Computed values

Hg<sub>2</sub>PBr, nanosheet
functional: LAK
remark: without LO-TO splitting
top optical phonon: 287 cm⁻¹